Q: What does DFT (PBEsol) give for Ga₃Ni₁₂Ru in P4/mmm?
A: The formation enthalpy is -0.22 eV per atom.